Q: What does r2SCAN give for a (100) slab of PtAuCuIn (#119) (8.0 Å film)?
A: The average nearest-neighbor distance ⟨dNN⟩ is 2.694 Å, the vertical distance between the film's topmost and bottommost nuclei is 6.916 Å and the shortest interatomic distance is 2.657 Å.

Task: estimate the LDA result for Al2BiSbO8 (#65) (remark: doubtful: the gap is so narrow that the bands may be inverted).
Answer: hole conductivity effective mass (directional harmonic mean) 1.299 m_e